r²SCAN predicts that ordered Ca2Ta0.5Nb0.5N3 (C2, monoclinic) has a mean Ca-site bond distance (CN = 6) of 2.454 Å. GGA-PBEsol gives cesium potassium actinium telluride (Cs2KAc3Te6) (C2/m, monoclinic) a ΔHf of -1.46 eV/atom. r2SCAN+rVV10 gives Sc4Mn5RuSn2 intermetallic (C2/m, monoclinic) a density of states within about 0.4 eV of the Fermi energy of 0.723 states/eV per atom, a spin polarization near the Fermi level of -42.21 % and a largest atomic spin magnetic moment of 3.823 Bohr magnetons. r²SCAN predicts that Ni3Au3Pd2 intermetallic (C222, orthorhombic) has an avg. distance from Au to its 12 NNs of 2.744 Å. GGA-PBEsol predicts that calcium gold arsenide (CaAuAs) (P-6m2, hexagonal) (remark: without LO-TO splitting) has a highest Γ-point phonon frequency of 193 cm^-1. LDA predicts that ordered In0.5Ga0.5Te0.25Se0.25S0.5 (Cm, monoclinic) has a ΔE_mix vs. Cm Ga4TeSeS2 and Cm In4TeSeS2 of 5.506 meV/atom. HISS gives copper iron iodide (Cu2FeI4) (I-42m, tetragonal) a mean atomic volume of 32.7 Å³ per atom. GGA-PBEsol predicts that Pt9Al2Ga (P-3m1) has a mean atomic volume of 14.6 Å³ per atom. r²SCAN predicts that rubidium strontium tin telluride (Rb2SrSnTe4) (I-42m, tetragonal) has a ΔHf of -1.12 eV/atom. LDA gives strontium gold zinc silicide (SrAuZnSi2) (I-4m2, tetragonal) a density of states within about 0.2 eV of the Fermi energy of 0.234 states/eV per atom. PET-MAD-S 1.6 (machine-learned potential) predicts that potassium lithium fluoride (KLi2F3) (Immm, orthorhombic) (under biaxial strain of -1.6% in the (010) plane) (remark: without LO-TO splitting) has a highest Γ-point phonon frequency of 528 cm^-1. r2SCAN+D3(BJ) gives Bi2OSe2 (C2/m, monoclinic) a ΔHf of -0.71 eV/atom.